Calculated properties

Rh₃S₈ (R3̄, no. 148) / r2SCAN / D(E) averaged from about 0.4 eV below to about 0.4 eV above EF 0.340 states/eV per atom
YSi₃ (I4/mmm, no. 139) / PBEsol+SOC / D(E) averaged from about 0.4 eV below to about 0.4 eV above EF 0.368 states/eV per atom
YbNi₂Si₂ (I4/mmm, no. 139), Co-on-Ni substitution, substituted fraction x = 1/10 / HSE06 (remark: doubtful) / D(E) averaged from about 0.4 eV below to about 0.4 eV above EF 0.520 states/eV per atom
BaGaP₂O₈ (C2/m, no. 12) / PBEsol (remark: doubtful: the average over energy may be far from the value at the Fermi level itself, and can even change the other way) / D(E) averaged from about 0.4 eV below to about 0.4 eV above EF 0.680 states/eV per atom